Simulation summary

PbSe2 (C2/m) by r2SCAN+rVV10 => nearest neighbours (Se–Se) 2.36 Å, nearest neighbours (Pb–Se) 2.96 Å
Sc4AlC2Sb (#187) by DFT-r2SCAN => nearest neighbours (Sc–C) 2.26 Å, nearest neighbours (Sc–Sb) 3.11 Å, nearest neighbours (Sc–Al) 3.12 Å
Mn2Ti3Sb(PO4)6 (#146) by r2SCAN+U => nearest neighbours (P–O) 1.51 Å, nearest neighbours (Ti–O) 1.87 Å, nearest neighbours (Mn–O) 2.17 Å, nearest neighbours (Sb–O) 2.22 Å
AgSb2Te3 (#71) by r2SCAN+rVV10 => nearest neighbours (Ag–Te) 3.01 Å, nearest neighbours (Sb–Te) 3.07 Å
Sc2AgAu2Zn3 (P-4m2) by DFT-r2SCAN => nearest neighbours (Au–Zn) 2.78 Å, nearest neighbours (Zn–Zn) 2.78 Å, nearest neighbours (Sc–Au) 2.79 Å, nearest neighbours (Sc–Ag) 2.82 Å
C16H16Au2Cl4CuN10 (C2/m) by r2SCAN+rVV10 => nearest neighbours (C–H) 1.08 Å, nearest neighbours (C–N) 1.15 Å, nearest neighbours (Cu–N) 1.97 Å, nearest neighbours (Au–C) 1.98 Å, nearest neighbours (Au–Cl) 2.30 Å
Ti3Ta2B6 (Cmmm) by DFT-r2SCAN => nearest neighbours (B–B) 1.75 Å, nearest neighbours (Ti–B) 2.36 Å, nearest neighbours (Ta–B) 2.37 Å
Sr2AgAu2 (#71) by DFT-r2SCAN => nearest neighbours (Au–Au) 2.90 Å, nearest neighbours (Ag–Au) 2.92 Å, nearest neighbours (Sr–Au) 3.21 Å
La2Al2Ge2C (C2/m) by DFT-r2SCAN => nearest neighbours (Al–C) 1.95 Å, nearest neighbours (Al–Ge) 2.52 Å, nearest neighbours (La–C) 2.72 Å
Sr2Al3O6F (#2) by DFT-r2SCAN => nearest neighbours (Al–O) 1.74 Å, nearest neighbours (Sr–F) 2.40 Å, nearest neighbours (Sr–O) 2.50 Å
LaYAu3 (#63) by DFT-r2SCAN => nearest neighbours (Au–Au) 2.75 Å, nearest neighbours (Y–Au) 2.99 Å, nearest neighbours (La–Au) 3.22 Å
Pa3Cu2Si4 (#12) by DFT-r2SCAN => nearest neighbours (Cu–Si) 2.27 Å, nearest neighbours (Pa–Cu) 3.03 Å, nearest neighbours (Pa–Si) 3.04 Å